DFT results

r2SCAN run on bcc-Mo Σ11[1-10](332) STGB with H impurities, interstitial solute, 4.3×10¹⁴ atoms/cm² finished: minimum H–Mo separation = 1.99 Å, Bader-analysis charge state of the hydrogen solute (negative = electrons gained) = -0.47 e, grain boundary expansion relative to the clean boundary, measured along the boundary normal = 0.07 Å